DFT results

[RPBE on r2SCAN+rVV10 geometries] one Ni atom on a free-standing GaSe monolayer missing one Se atom from its upper face (remark: the same calculation in r2SCAN+rVV10 missed its lab check): binding energy (at its deepest site, against the free atom, positive if bound) = 4.69 eV, energy relative to the free atom (at the transition state for passing through) = -2.36 eV
[r2SCAN molecular dynamics] bare Ru(0001) slab, one impact of a neutral 15 eV Ar atom, incident perpendicular to a 0 K slab, targeted 0.1 Å from the uppermost Ru atom, undeflected path passing 0.10 Å from a top Ru atom and 1.48 Å from one 2.0 Å below the top (remark: one trajectory, not a mean): kinetic energy of the atoms that stay (at the run's end, after 156 fs) = 5.01 eV, gain in potential energy (at the run's end, after 156 fs) = 5.14 eV, energy carried off by the damping that stands for the surrounding solid (at the run's end, after 156 fs) = 0.32 eV
[r2SCAN-D4/SMD//B3LYP-D4] B-N bond breaking by HF₂⁻(aq) in SiBN modeled as a B(OH)₂-NHSiH₃ cluster, microsolvated by 3 extra waters, 1 mol/L etchant, associative route (remark: this method missed its lab check): Gibbs energy of the reactant complex relative to the separated reactants (25 °C) = 13.3 kJ/mol, Gibbs energy of the first transition state relative to the separated reactants (B-F forms and H transfer, 25 °C) = 61.7 kJ/mol, Gibbs energy of the first intermediate relative to the separated reactants (adduct, 25 °C) = 33.9 kJ/mol, Gibbs energy of the second transition state relative to the separated reactants (2 H transfers, 25 °C) = 46.4 kJ/mol, Gibbs energy of the second intermediate relative to the separated reactants (adduct, 25 °C) = 1.2 kJ/mol, Gibbs energy of the third transition state relative to the separated reactants (B-N breaks, 25 °C) = 19.2 kJ/mol
[r2SCAN+rVV10] W(110) with a terrace Cl density of 0.9 per nm², etch step *WO2 + *Cl → WO2Cl(g) (the W is an adatom, and takes Cl from the terrace), simulation cell with a 1.13 nm² cross-section parallel to the surface: W-Cl distance at the transition state (a bond that the reaction forms) = 3.01 Å, W-Cl distance at the transition state (a bond that the reaction breaks, shortest of 3) = 2.92 Å, W-Cl distance at the transition state (a bond that the reaction breaks, longest of 3) = 4.90 Å, lower bound on the transition state's imaginary frequency = 123 cm-1
[rev-vdW-DF2//r2SCAN+rVV10] bare Ge(100) slab with buckled Ge–Ge dimers in p(2×2) periodicity, PCl3 adsorbed, cell footprint 1.28 nm² (remark: this method missed its lab check on desorption): molecular adsorption energy (negative if bound) = -0.72 eV
[r2SCAN+rVV10] WCl₅/RuAl(110) adsorption system with a bare substrate, molecular adsorption, coverage 1.00 nm⁻² (remark: at best metastable, as a reacted form is lower in r2SCAN+rVV10): deformation energy of the surface = 0.81 eV, deformation energy of the adsorbate = 2.35 eV, interaction energy of the deformed adsorbate and surface = -7.68 eV, nonlocal dispersion term of the adsorption energy = -0.76 eV, zero-point energy change on adsorption = 0.03 eV, highest harmonic wavenumber of the adsorbate = 333 cm-1
[DD-RSH-CAM] 2H-MoSe₂, substitutional P impurity at the Mo site (PMo) (remark: a charge may not be stable; this method missed its lab check): transition level above valence band (+1/0) = 0.03 eV, transition level below conduction band (+1/0) = 1.35 eV, transition level above valence band (0/-1) = 0.47 eV, transition level below conduction band (0/-1) = 0.91 eV
[optB88-vdW//r2SCAN+rVV10] methylated a-SiO₂ slab modeling SiOCH, bearing 2.8 Si-CH₃ groups and 1.4 OH groups per nm², Mo(CO)6 adsorbed, cell footprint 1.45 nm² (remark: not checked against measurements; one patch of a glass that a learned potential made; the slab may have a lower form): molecular adsorption energy (negative if bound) = -0.75 eV
[r2SCAN+rVV10 with PBEsol's Born charges and ε∞] SrTiO₃ in its perovskite form, (110) film at +1% biaxial strain, space group Cc, pseudocubic axes a ≤ b, single domain at 0 K and fixed strain (remark: this method missed its lab check; a very soft mode makes the permittivity uncertain normal to the film; the cell is polar, so this may be a frozen ferroelectric's response; its symmetry isn't settled; omits the quantum motion that keeps real SrTiO3 non-polar): lowest principal static permittivity = 83.7, middle principal static permittivity = 550, highest principal static permittivity = 1340
[r2SCAN+rVV10] a Ga dangling bond (backed by two As and one O) near the interface of Al2O3 on Ga-terminated GaAs(001), 0.8 Å into the GaAs from interface 1, the upper cation-terminated (001) face of GaAs against Al2O3, total charge 0, reaction: Ga-H + H′2 → Ga-H′ + HH′ (remark: one path at one site in one model; a doubtful saddle; no saddle lies above both ends; not checked against measurements): reverse barrier = 1.02 eV
[r2SCAN+rVV10//rev-vdW-DF2] CH₂OH* → CHOH* + H* on Ni/Si-terminated NiSi(111) (remark: not checked against measurements): reaction energy (each species adsorbed separately) = -0.09 eV
[ωB97M-V//r2SCAN+rVV10 with a CCSD(T) cluster correction] H-covered Si(001)-2×1, reaction BCl3(g) + H* → BCl2* + HCl(g) (exchange with a surface group; the two bonds swap partners) at a surface Ge atom next to Si, 2.36 nm² cell (remark: not checked against measurements): adsorption energy before reaction (negative if bound) = -0.31 eV, reaction energy (from the separated reactants to the separated products) = 0.41 eV, reaction energy (from the separated reactants to the adsorbed products, before desorption) = 0.23 eV, desorption energy of the gaseous product = 0.18 eV
[PBE0-D3(BJ)//ωB97X-D3(BJ)] gas-phase electron-impact dissociative ionization e + W(CO)₄(NH₃) → W(CO)₃(NH₃)⁺ + CO + 2e (remark: not checked against measurements): thermochemical threshold energy at 0 K = 9.22 eV
[r²SCAN] MoP (P-6m2), (0001) surface, WC-type structure, 15.9 Å slab, relaxed in the 1×1 cell, cut between atomic planes 1.59 Å apart, with P outermost on one side and Mo on the other, on the side cut with Mo outermost, for the P atom 1.39 Å below the outermost atom: outward displacement from the bulk site = 0.09 Å, lateral displacement from the bulk site = 0.00 Å, Bader charge = -0.79 e, shortest P-Mo distance = 2.33 Å
[ωB97X-D3(BJ)] oxidative addition IrCl(CO)₂(g) + SiH₄(g) → IrH(SiH₃)Cl(CO)₂(g): Hirshfeld charge on the Ir in the first reactant = 0.11 e, Si-H distance (reacting bond in the second reactant) = 1.48 Å, Si-H Mayer bond order (reacting bond in the second reactant) = 0.96, Hirshfeld charge on the Si in the second reactant = 0.29 e
[r²SCAN] Au (Fm-3m, #225), suspended 1.32 nm diameter [100]-oriented nanowire, longitudinal transport at 300 K, 32 atoms per period, from projections onto atom-centered spheres: share of the ballistic conductance (on the undercoordinated atoms) = 64.0 %